Computed values

## the gas-phase abstraction BCl3 + SiCl3 → BCl2 + SiCl4
PBE0-D3(BJ)//ωB97X-D3(BJ) results
enthalpy of reaction at 298 K: 44.0 kJ mol⁻¹

## amorphous TiO2 with 4.1 OH per nm², reaction O-[C3H9Si]* + Ru(EtCp)2 → O-Ru(EtCp)* + [C3H9Si]EtCp (Ru(EtCp)2 = bis(ethylcyclopentadienyl)ruthenium) at a full inhibitor layer of (dimethylamino)trimethylsilane (bound by SiMe3(NMe2) + H* → SiC3H9* + C2H7N; 3.4 per nm²), 1.46 nm² cell, gas at 10 Pa
transition-state theory on ωB97M-V//r2SCAN+rVV10 results
remark: not checked against measurements; a higher saddle may lie on the way; one patch of a glass that a learned potential made; with estimated vibrations
base-10 logarithm of the per-site net rate in s⁻¹ at 150 °C, assuming no competing reactions: -43.1
base-10 logarithm of the per-site net rate in s⁻¹ at 250 °C, assuming no competing reactions: -35.2
base-10 logarithm of the per-site net rate in s⁻¹ at 350 °C, assuming no competing reactions: -29.8

## aqueous-phase HF attack cleaving the Hf–N linkage of the Hf(OH)₃-NHHf(OH)₃ cluster representing an oxidized hafnium nitride surface, extra explicit waters: 3, etchant: 1 M, path: new group binds to the metal first
PBE0-D3(BJ)/SMD//B3LYP-D4 results
remark: this method missed its lab check; the change with temperature is unreliable; rough, as its top isn't a saddle; the metal has fewer neighbors than in many solids, so may react far more easily than its film; the metal may hold too few waters; ωB97M-V's barriers on metals are below measured ones; forms with a further bridge, which can be much lower, were left out
log₁₀(k_TST/s⁻¹) per bond (80 °C, [etchant] = 1 M): 6.8

## free-standing ZrO₂ slab (parent phase: non-polar orthorhombic Pbcn, orientation: (110), cation layers: 4), H₂O adsorbed on both surfaces at 3 per 39 Å² each, indexed to lattice parameters 5.0, 5.6 and 5.2 Å
r2SCAN on r2SCAN+rVV10 geometries results
remark: not checked against measurements; the Pbcn crystal isn't quite a minimum; it may have no barrier to the lower form; some molecules are loosely bound and turn easily; sensitive to the arrangement of H; only metastable
absolute value of the vacuum-level discontinuity across the film: 0.00 eV

## α-quartz SiO2(10-10) with 7.6 vicinal silanols per nm², etch step (*O)3Si(OH) + HCl(g) → (*O)3SiCl + H2O(g) (HCl replacing OH), A_cell = 1.31 nm²
r2SCAN+rVV10 results
remark: this method missed its lab check on barriers
energy barrier from the adsorbed reactants to the transition state: 1.35 eV
saddle-point energy relative to the separated-reactant asymptote: 0.94 eV
backward barrier from the surface-bound products: 1.02 eV

## amorphous phase of In-Ga-Zn-O with 1:4:1 cation stoichiometry, 12 In atoms, quenched, defect-free, sample ID 2
LAK on r2SCAN geometries results
remark: such values missed their lab check, which had only other elements; a learned potential made the glass
absolute indium-115 quadrupolar coupling C_Q averaged over all indium atoms: 207 MHz
average magnitude of C_Q(¹¹⁵In) for the 7 In atoms bonded to 5 O: 232 MHz
average magnitude of C_Q(¹¹⁵In) for the 4 In atoms bonded to 6 O: 166 MHz

## zinc-blende Ge₀.₅Si₀.₅ (#216), tungsten interstitial defect (Wᵢ), BTE-RTA at 300 K, ordered configuration, neutral defect density 1 × 10^20 cm^-3
HSE06 (partly with r2SCAN force constants) + T-matrix and Boltzmann transport results
remark: the same calculation in r2SCAN missed its lab check; from a small supercell, whose images affect the defect strongly; the real, disordered material conducts heat much less well
phonon frequency at 50% thermal conductivity accumulation: 1.2 THz
phonon MFP Λ at κ_cum/κL = 50%: 840 nm

## reaction ZrCp2* → Zr(cyclo[CCHCHCHCH])(Cp)* + H* on Si-terminated ZrSi2(021) (axes c < a < b)
RPBE//rev-vdW-DF2 results
activation barrier relative to the adsorbed reactant: 0.52 eV

## Ti-alloyed polar Pca2₁ ZrO₂ with Ti on 6.25% of cation sites, film orientation (111), biaxial strain 0%, alloy model: one Zr₃₀Ti₂O₆₄ SQS, domain state: single, tensor axes: 1 = long axis, 3 = P direction from the fluorite reference
DFT-r2SCAN results
remark: not checked against measurements
stiffness matrix element C44: 81 GPa
stiffness matrix element C55: 68 GPa
stiffness matrix element C66: 112 GPa

## gas-phase reaction GeCl4 + H2S → GeCl3(SH) + HCl
ωB97M-V//PBE0-D3(BJ) results
remark: not checked against measurements; the barrier from the reactants' complex may be much higher
single-step enthalpy of the transition state relative to separated reactants at 298 K: 132.4 kJ mol⁻¹
one-step free-energy barrier at T = 298 K and p = 1 bar, measured from the isolated reactants: 173 kJ mol⁻¹
one-step free-energy barrier at T = 500 K and p = 1 bar, measured from the isolated reactants: 201 kJ mol⁻¹
one-step free-energy barrier at T = 700 K and p = 1 bar, measured from the isolated reactants: 229 kJ mol⁻¹

## Si2H6 adsorbed on amorphous HfO2 with 6.7 OH per nm², coverage 0.84 per nm², intact
ωB97M-V//r2SCAN+rVV10 results
remark: not checked against measurements; one small patch, and a learned potential made the glass
adsorption energy (negative if bound): -0.68 eV

## pristine (100) surface of TiN, reaction Hf(NMe2)4 → C8H23HfN4* + H* (by C-H scission, on the surface's metal atoms; Hf(NMe2)4 = tetrakis(dimethylamido)hafnium) at a full inhibitor layer of butanal (bound by butanal → C4H7O* + ½ H2; 5.6 per nm²), less one molecule per cell,, in-plane cell area 1.78 nm²
optB88-vdW//r2SCAN+rVV10 results
remark: not checked against measurements
reaction energy from the separated reactants to the adsorbed products: 1.33 eV

## reaction Ru(C2H5)Cp(CO)2* → Ru(CH3CH)Cp(CO)2* + H* on Ru(0001) precovered with 1.3 (Cp) per nm², slab cell with a surface area of 1.59 nm²
harmonic transition-state theory on optB88-vdW//rev-vdW-DF2 results
remark: the same calculation in rev-vdW-DF2 missed its lab check on clean surfaces' barriers; may be too fast, as any rise to the separated fragments isn't counted
decadic logarithm of the forward rate coefficient in s⁻¹ at 200 °C: 9.8
decadic logarithm of the forward rate coefficient in s⁻¹ at 300 °C: 10.3
decadic logarithm of the forward rate coefficient in s⁻¹ at 400 °C: 10.7
common logarithm of the reaction probability per surface collision from the gas phase at 300 °C, layer blocking not included: 0.0

## beta-Si₃N₄, magnesium atom occupying a silicon lattice site (MgSi), most stable configuration of each charge state
DFT-r2SCAN results
remark: the supercell may bias an open shell's anisotropy; not checked against measurements
dE_f/dε for biaxial strain in the (001) plane, tension positive, q = 0: -263 meV/%
strain sensitivity of the defect formation energy under [100] uniaxial tensile stress, signed minimum over orientations (q = 0): -128 meV/%
highest slope of formation energy vs. tensile strain among defect orientations, uniaxial stress along [100], charge 0: -33 meV/%

## Si-N bond breaking by acid hydrolysis (H₃O⁺, aqueous) in the Si(NH₂)₃-NHSi(CH₃)₃ cluster model of SiCN, extra explicit waters: 3, etchant: 1 M, mechanism: associative
ωB97M-V/SMD//B3LYP-D4 results
remark: this method missed its lab check; probably overstates the barrier, as another protonated group would leave first; ωB97M-V's Si-N barriers are far below those from measured etch rates
ΔE‡_elec(gas) contribution to ΔG‡ (25 °C): 40.4 kJ mol⁻¹
solvation part of ΔG_act (continuum model, T = 25 °C): 22.5 kJ mol⁻¹
ΔZPVE term in ΔG‡ (25 °C): -11.1 kJ mol⁻¹
thermal contribution to the activation enthalpy (excluding zero-point energy) at 25 °C: -3.0 kJ mol⁻¹
ΔG‡ − ΔH‡ at 25 °C (entropic term, −TΔS‡): 8.5 kJ mol⁻¹

## aqueous cleavage of the B-O bond of [B(OH)3-OSiH3]⁻ (a cluster model of borosilicate glass) by H3PO4, 3 extra explicit H2O, [etchant] = 1 M, dissociative mechanism
ωB97M-V/C-PCM//B3LYP-D4 results
remark: this method missed its lab check
ΔG(separated reactants → reactant complex) at 25 °C: -23.5 kJ mol⁻¹
Gibbs energy of the first transition state relative to the separated reactants (B-O breaks, 25 °C): -11.4 kJ/mol
G(intermediate) − G(separated reactants) at 25 °C (bond cleaved, no new bond in its place): -52.0 kJ mol⁻¹
Gibbs free energy change ΔG on going from the separated reactants to the second TS (B–O bond formation) at 25 °C: -12.5 kJ mol⁻¹
Gibbs free energy of the product complex relative to the separated reactants at 25 °C: -16.2 kJ mol⁻¹

## anatase TiO₂ supercell of 8 formula units with 1 Ti replaced by Al and 1 H added interstitially, most stable configuration found, fully relaxed cell, P1 symmetry
r2SCAN+rVV10 results
remark: not checked against measurements
relative contribution of O orbitals to the VB edge: 0.98
relative contribution of Ti orbitals to the CB edge: 0.98

## InGaZnO₄ (amorphous), Zn atom (bonded to 4 O; 2.28 Å from the defect) at interstitial H (charge -1; as a hydroxyl; nearest metals Zn at 2.3 Å, Ga at 2.3 Å, In at 2.6 Å, Ga at 2.7 Å and Ga at 3.2 Å)
DFT-r2SCAN results
remark: such values missed their lab check; a learned potential made the glass; it may ionize in a larger cell; metals trap two of the electrons, and in HSE06 such forms are almost never as stable as charge +1; includes a lasting rearrangement of the glass
C_Q(⁶⁷Zn): -27.4 MHz
EFG asymmetry parameter η: 0.40

## cubic GaAs (#216), Ni_i at the 30° As-core Shockley partial, Burgers vector 1/6⟨112⟩, line along ⟨110⟩, glide plane (111), core structure: glide set, with its core atoms paired along the line, one defect per 16.0 Å of line
DFT-r2SCAN results
remark: this method missed its lab check in Si; includes the potential of a charged line, which depends on the cell
dislocation binding energy for a Fermi level 0.1 eV above the valence band maximum, positive if attractive: 0.58 eV
dislocation binding energy for a Fermi level 0.65 eV above the valence band maximum, positive if attractive: 1.08 eV

## a-Al₂O₃ (7.2 OH/nm²), surface O atom (bonded to 3 Al; accepting an H bond from O; 2.9 Å below the adsorbate-free surface's top heavy atom) beside intact adsorbed SiH2Cl2, 0.90 nm⁻² coverage
PBEsol ΔSCF on r2SCAN+rVV10 geometries results
remark: its lab check passed, but had no case like this; one small patch, and a learned potential made the glass; the surface is metastable, as it has a lower form; a bond of the surface opens
O 1s binding energy (referenced to the vacuum level of the adsorbate-free surface, calibrated to one measured line): 536.12 eV
O 1s CLS relative to the substrate component: 0.08 eV

## Pca2_1 Hf₀.₅Zr₀.₅O₂ (111) slab in vacuum (5 cation layers), Ps along c, interleaved Hf and Zr atomic layers, double-sided H₂O adsorption, 5 per side per 45 Å² cell
LDA on r2SCAN+rVV10 geometries results
remark: the same calculation in r2SCAN+rVV10 missed its lab check; includes the effect of the field from its faces' net charge
binding energy per adsorbed H₂O relative to the pristine film (negative for favorable binding): -1.439 eV

## the reaction CoF2* → CoF* + F* on Co/Si-terminated CoSi(100)
harmonic transition-state theory on optB88-vdW//rev-vdW-DF2 results
remark: the same calculation in rev-vdW-DF2 missed its lab check on barriers; no saddle, as the path falls straight to the products
decadic logarithm of the forward rate coefficient in s⁻¹ at 200 °C: 12.8
decadic logarithm of the forward rate coefficient in s⁻¹ at 300 °C: 12.8
decadic logarithm of the forward rate coefficient in s⁻¹ at 400 °C: 12.8
log₁₀(k_−1/s⁻¹), reverse step, per site with θ = 1 for each reacting adsorbate, T = 300 °C: 8.0

## C₂H₅ adspecies on the Si-terminated (011) surface of IrSi (cell axes b < a < c)
optB88-vdW//rev-vdW-DF2 results
remark: the same calculation in rev-vdW-DF2 missed its lab check
formation energy w.r.t. CH₄(g) + H₂(g): 0.35 eV

## amorphous phase of In-Ga-Zn-O with 5:1:3 cation stoichiometry, Ga atom (bonded to 4 O at 1.84 to 1.85 Å), quenched, defect-free, sample ID 1
LAK on r2SCAN geometries results
remark: such values missed their lab check; a learned potential made the glass
gallium-71 quadrupolar coupling C_Q: 17.6 MHz

## gaseous Hf(NiPr2)(OMe)3
PBE0-D3(BJ) results
electric dipole moment: 0.31 D
HOMO level: -5.79 eV
calculated H-L gap: 5.55 eV
zero-point energy (ZPE): 834.9 kJ mol⁻¹
standard molar entropy S°_m(298 K): 665 J/(mol K)
harmonic frequency of the strongest IR band: 1226 cm^-1

## one strontium atom on an unsupported, defect-free monolayer of GaS, adatom binding site, substrate supercell of 64 atoms
HSE06+rVV10 on r2SCAN+rVV10 geometries results
HOMO energy relative to the vacuum level on the atom's side: -3.78 eV
lowest unoccupied level relative to vacuum on the atom side: -2.24 eV

## bare W(110), N atom (bonded to H, N and C, and to W of the surface) of intact adsorbed 1,2,4-triazole, coverage 0.88 per nm²
r2SCAN+rVV10 results
internuclear distance of the nitrogen-hydrogen bond: 1.02 Å
interatomic distance between bonded N atoms: 1.46 Å
internuclear distance of the nitrogen-carbon bond: 1.50 Å
N–W(surf) bond length: 2.17 Å
height relative to the topmost heavy atom of the surface before adsorption: 2.1 Å

## Mg–Ir pair (neutral atoms, isolated), spin-polarized (unrestricted), lowest state found
scalar-relativistic r2SCAN results
remark: spin-contaminated, so the true ground state's may differ
number of unpaired electrons (nα − nβ) at r = 0.7 Å: 1
number of unpaired electrons (nα − nβ) at r = 0.8 Å: 1
number of unpaired electrons (nα − nβ) at r = 2 Å: 1

## hexagonal Sc₅Sn₃ (#193), structure optimized with r2SCAN
DFT-PBEsol results
ρ₀λ product along a (constant mean free path approximation): 39.2 ×10⁻¹⁶ Ω m²
ρλ along the c axis at constant λ: 31.7 ×10⁻¹⁶ Ω m²
ρλ (constant λ, from direction-averaged σ): 36.3 ×10⁻¹⁶ Ω m²

## nitrogen-on-oxygen substitutional defect in amorphous indium-gallium-zinc oxide (In:Ga:Zn molar ratio of 2:1:2), O site originally coordinated by Ga (1.90 Å) and three Zn (2.05, 2.05, 2.05 Å), EF at the CBM, referenced to ½N₂ and ½O₂
DFT-r2SCAN results
remark: a learned potential made the glass; not checked against measurements, and a related check on crystals missed; one site in one model
energy of formation for charge state +1: 4.08 eV
energy of formation for charge state -1: 4.19 eV

## insertion Ta(CH₃)₃Cl₂(g) + SiH₂(g) → Ta(SiH₂CH₃)(CH₃)₂Cl₂(g)
ωB97X-D3(BJ) results
Ta–C interatomic distance for the bond that reacts in the first reactant: 2.14 Å
Ta–C Mayer bond order in the first reactant (reacting bond): 1.10
net charge on the Ta atom in reactant 1 by Hirshfeld partitioning: 0.68 e

## gaseous H2, 10 Pa in 100 Pa of N2
unimolecular rate theory on ωB97M(2)//PBE0-D3(BJ) results
remark: the same calculation in ωB97M-V missed its lab check on main-group rates
log10 of an upper bound on the total one-step unimolecular decomposition rate in s⁻¹ at 100 °C: -52.4
log10 of an upper bound on the total one-step unimolecular decomposition rate in s⁻¹ at 200 °C: -39.8
log10 of an upper bound on the total one-step unimolecular decomposition rate in s⁻¹ at 300 °C: -31.6
log10 of an upper bound on the total one-step unimolecular decomposition rate in s⁻¹ at 400 °C: -25.8